Calculated properties

| crystal | space group | system | method | result |
|---|---|---|---|---|
| CaAg2Si2 | I4/mmm | -1.2% biaxial strain in the (100) plane | vdW-DF-C09 | density of states within about 0.2 eV of the Fermi level 0.272 states/eV per atom; energy relative to the unstrained cell 2.966 meV/atom; mean in-plane stress, positive in tension -2.194 GPa |
| Ni2AuIn2 | P3m1 | - | r2SCAN+rVV10 | density of states within about 0.2 eV of the Fermi level 0.496 states/eV per atom |
| NiMoCl6 | R-3 | - | WC | density of states within about 0.2 eV of the Fermi level 0.482 states/eV per atom; largest spin moment on one atom 1.290 μB |
| La$_2$Ir$_4$GePb$_3$ | P-4m2, no. 115 | - | GGA-PBEsol | density of states within about 0.2 eV of the Fermi level 0.573 states/eV per atom |